Calculated properties

## Nb- and N-doped o-ZrO2 (Pca2₁), Nb on 3.12% of cation sites and N on 1.56% of anion sites, at zero stress, single quasirandom Zr31NbO63N supercell without domain walls, tensor axes: 1 long axis, 3 along P (P = 0 in fluorite)
r²SCAN results
remark: not checked against measurements
e33: -1.50 C m⁻²
e31: -2.19 C m⁻²
e32: -2.04 C m⁻²
e15: -0.35 C m⁻²
e24: 0.79 C m⁻²

## 3C-carborundum, germanium-on-carbon substitution, electrically neutral
r2SCAN + T-matrix and Boltzmann transport results
remark: this method missed its lab check; may not be converged in the phonon mesh
defect concentration for a 10% reduction in lattice thermal conductivity at 300 K: 2.6e+18 cm⁻³
defect concentration for a 50% reduction in lattice thermal conductivity at 300 K: 6.7e+19 cm⁻³

## isolated Cu_ad on Ir(111) (biaxial tension, ε = 3%)
r2SCAN+rVV10 results
remark: this method missed its lab check on metal adatoms; the program warned about an electronic state
E_ads (vs. isolated atom, negative = bound): -3.778 eV

## TiN(100) (clean surface), reaction Ru(chd)(CO)3 → C9H7O3Ru* + H* (by C-H scission, on the surface's metal atoms; Ru(chd)(CO)3 = tricarbonyl(1,3-cyclohexadiene)ruthenium), 1.16 nm² periodic slab model
rev-vdW-DF2//r2SCAN+rVV10 results
remark: r2SCAN+rVV10 missed its lab check on barriers; a higher saddle may lie on the way
transition-state energy relative to the adsorbed state: 1.25 eV
transition-state energy relative to the separated reactants: 0.14 eV

## benzene adsorbed on Ru(0001), with a quarter layer of O in hcp hollows (2×2), molecularly adsorbed at 0.99 per nm²
r2SCAN+rVV10 results
net QTAIM charge of the adsorbate: -0.16 e
adsorbate-induced work-function shift, Δφ: -1.03 eV

## Si(100)-(2×1) with two Cl atoms per dimer, one at each end, C atom (in C2HF3O2; bonded to 2 O and C, and to Si of the surface) of reacted CF3COOH (inserted into a surface Si-Si bond), adsorbed at an areal density of 0.85/nm²
r2SCAN ΔSCF on r2SCAN+rVV10 geometries results
remark: not checked against measurements; other products may be lower
ΔE_B(C 1s) relative to C coordinated by 2 O and one C in CF3COOH gas: -3.32 eV
ΔBE_initial-state(C 1s) vs. C bonded to 2 O and C in CF3COOH(g): -0.23 eV
C 1s final-state shift vs. C with 2 O and one C as nearest neighbors in CF3COOH vapor: -3.09 eV

## amorphous SiO2 with 4.1 Si-CH3 per nm², C atom (in C7H6O; bonded to 3 C) of reacted benzaldehyde (turned into C8H9O (with CH3 from the slab, on Si)), coverage 0.69 per nm²
r2SCAN ΔSCF on r2SCAN+rVV10 geometries results
remark: not checked against measurements; one small patch, and a learned potential made the glass; other products may be lower
core-level C 1s binding-energy shift (relative to C bonded to 3 C in gaseous benzaldehyde): -1.59 eV
initial-state part of the C 1s shift (relative to C bonded to 3 C in gaseous benzaldehyde): -0.72 eV
final-state (screening) part of the C 1s shift (relative to C bonded to 3 C in gaseous benzaldehyde): -0.87 eV

## 5-layer stack of H-MoTe2 in AbA CaC AbA CaC AbA stacking, stacking sequence read from the bottom up, capital letters denote anions
HSE06 on r2SCAN+rVV10 geometries results
remark: not checked against measurements
conduction band edge at a fraction 0.60 of the path from Γ to K with respect to the vacuum level above the slab: -3.828 eV
CBM weight on layer 1 from the bottom: 8 %
CBM weight on layer 2 from the bottom: 28 %
CBM weight on layer 3 from the bottom: 28 %
CBM weight on layer 4 from the bottom: 28 %
CBM weight on layer 5 from the bottom: 8 %

## I adatom layer on the (110) face of tungsten, periodic surface cell of 1.14 square nanometres
r2SCAN+rVV10//rev-vdW-DF2 results
average formation energy per adsorbate at a coverage of 0.9 nm⁻², relative to gas-phase I2: -2.81 eV
average formation energy per adsorbate at a coverage of 1.8 nm⁻², relative to gas-phase I2: -2.80 eV
average formation energy per adsorbate at a coverage of 2.6 nm⁻², relative to gas-phase I2: -2.78 eV
average formation energy per adsorbate at a coverage of 3.5 nm⁻², relative to gas-phase I2: -2.81 eV
average formation energy per adsorbate at a coverage of 4.4 nm⁻², relative to gas-phase I2: -2.72 eV
average formation energy per adsorbate at a coverage of 5.3 nm⁻², relative to gas-phase I2: -2.65 eV

## Cl adatom on clean Ni(100), areal density of adsorbates: 1.04 nm⁻²
vdW-DF2 results
remark: the same calculation in r2SCAN+rVV10 missed its lab check
adsorption energy (negative if bound): -3.28 eV
adsorption energy referenced to half a gas-phase Cl2 molecule: -2.14 eV

## wurtzite BeO with Zn on 41.7% of the cation sites, stress-free, one quasi-random Be28Zn20O48 cell
GGA-PBEsol results
remark: not checked against measurements
cell parameter a: 2.916 Å
unit-cell edge c: 4.730 Å

## C adatom on free-standing monolayer 2H-MoSe2
HSE results
remark: the same atoms are lower as another defect; not checked against measurements
formation energy when neutral (from graphite): 5.36 eV

## the gas-phase dissociation SnMe2F⁺ → SnMe2⁺ + F
ωB97M-V//ωB97X-D3(BJ) results
remark: not checked against measurements
dissociation energy at 0 K: 4.62 eV

## S substituting for Ti at the coincidence interface of C54 TiSi2(001) with Ta-terminated WC-type TaN(0001), 1.38 nm² per solute atom, 7:19 coincidence of surface unit cells, 4.2° in-plane rotation, strain in TaN of -1.2% and -1.8%, a-axis shortest and c-axis longest
r²SCAN results
remark: this method missed its lab check; an idealized interface, with no sites tried inside the TaN; the host has moments that may be an artifact; the conductor would break within itself first
Rice-Wang change in work of separation per solute atom, solute on the TiSi2 fracture surface (negative if embrittling): -2.31 eV
areal change in work of separation caused by the solute (negative if embrittling), solute on the TiSi2 fracture surface: -0.27 J m-2

## N on O's site in amorphous In-Ga-Zn oxide (In:Ga:Zn = 2:3:1), at an O site originally bonded to Ga at 1.86 Å, Zn at 2.05 Å, In at 2.10 Å, In at 2.30 Å
HISS results
remark: a learned potential made the glass; not checked against measurements, and a related check on crystals missed; a single hole may be bound too weakly; one site in one model
(+/0) charge transition level below the CBM: 0.62 eV
(0/-) charge transition level below the CBM: 1.71 eV
(+/0) charge transition level above the VBM: 2.83 eV
(0/-) charge transition level above the VBM: 1.73 eV

## amorphous Si3N4 with 4.3 NH2 and 4.3 NH per nm², H2O adsorbed on a full inhibitor layer of pivalic acid (bound by tBuCOOH + NH2* → C5H9O2* + NH3; 3.4 per nm²), 1.16 nm² cell
HSE06-D3(BJ)//r2SCAN+rVV10 results
remark: r2SCAN+rVV10 missed its lab check on layers' densities and losses; one patch of a glass that a learned potential made; the slab has a lower form
adsorption energy of the intact molecule, negative when bound: -0.34 eV